Calculated properties

Within r2SCAN+SOC, LiCd$_{3}$Ti$_{4}$Al$_{4}$Ga$_{4}$ (Fmm2) (remark: doubtful: it includes the strain energy of another functional's geometry) is found to have an energy of mixing from CdTiAlGa and LiTiAlGa in the Pmm2 structure of 2.905 meV/atom.